First-principles data

Compound  Case  Functional  Remark  Result
Ga-Zn-O in the amorphous phase (Ga:Zn at. ratio 1:1)  O atom (bonded to 2 Ga and 1 Zn; 3.61 Å from the defect) at an O vacancy with one H 2.5 Å away (charge -1; as H on metal; the missing O was bonded to 1 Ga and 2 Zn; the metals nearest to the vacant site are Ga at 1.6 Å, Zn at 1.7 Å, Zn at 2.2 Å, Ga at 2.9 Å and Ga at 3.3 Å)  LAK on r2SCAN geometries  such values missed their lab check; a learned potential made the glass; metals trap two of the electrons  ¹⁷O QCC (C_Q) -3.59 MHz
Ga-Zn-O in the amorphous phase (Ga:Zn at. ratio 1:2)  Zn atom (bonded to 4 O; 3.43 Å from the defect) at an O vacancy (charge 0; the missing O was bonded to 3 Ga; nearest metals Ga at 1.4 Å, Ga at 1.7 Å, Ga at 2.4 Å, Zn at 3.4 Å and Zn at 3.7 Å)  LAK on r2SCAN geometries  such values missed their lab check; a learned potential made the glass; includes a lasting rearrangement of the glass  ⁶⁷Zn NMR quadrupolar coupling parameter C_Q -17.5 MHz